Q: What does SevenNet-l3i5 (machine-learned potential) give for Ca₂SiCO₆ (space group R32, rhombohedral) (+2.4% (0001) biaxial strain)?
A: The volume is 13.8 Å³ per atom.

Q: What does PBE+U give for K₃CrO₃ (space group I4̄3m, cubic)?
A: The net magnetic moment is 0.00 μB per atom.